Calculated properties

Crystal & Space group & Theory & Remark & m$_e$* [m0] \\
\hline
In4AlGaAs4Sb2 & P1 & HSE06 & - & 0.04 \\
HgMg3Te3Se & Pm & TM & - & 0.13 \\
CdAlAsS & R3m & r²SCAN & - & 0.16 \\
KNaLiVTe$_4$ & I$\bar{4}$ & WC & - & 0.56 \\
MgCd$_2$HgSe$_4$ & P3m1 & PBEsol & doubtful: the gap is so narrow that the bands may be inverted & 0.04 \\
InGa$_2$Al$_3$Sb$_6$ & P3m1 & HSE06 & - & 0.08 \\
CaY4Se7 & Cm & r²SCAN & - & 0.58 \\
OsRuAs$_4$ & P2/m & OFR2 & doubtful & 0.35 \\
Hf$_2$SnSiO$_8$ & Cmm2 & LDA+U & - & 0.77 \\
AgLaF$_4$ & P4/mmm & rMS-RPBEl & - & 0.64 \\
Ba$_2$RuH$_6$ & Fm$\bar{3}$m & LDA & - & 1.12 \\
CsNaCdS2 & I-4m2 & LDA+U & - & 0.23 \\
NaTlS & P3m1 & N12 & - & 0.25 \\
PCl$_3$ & P6$_3$ & r²SCAN+D3(BJ) & doubtful & 1.22 \\
In$_2$S$_2$Te & I4$_1$md & HSE06 & - & 0.25 \\
Cd$_3$WN$_4$ & I$\bar{4}$2m & HSE06 & - & 0.69 \\
Al$_4$PAs$_2$Sb & R3m & r²SCAN & - & 0.33 \\
AgHg$_2$GaS$_4$ & I$\bar{4}$2m & r²SCAN+SOC & - & 0.09 \\
Ag3AlGa2S6 & P31m & r²SCAN & - & 0.37 \\
CdSbO2Cl & P21/m & OFR2 & - & 0.75 \\
CaMgH$_2$N$_2$ & Pnnm & SOGGA & - & 0.27 \\
Mg$_3$Hg$_5$S$_6$Se$_2$ & P3m1 & HISS & - & 0.14 \\
KCd$_2$InSe$_2$S$_2$ & Fmm2 & r²SCAN+D3(BJ) & - & 0.17 \\
NaLiRb$_2$S$_2$ & C2 & LDA & - & 0.27 \\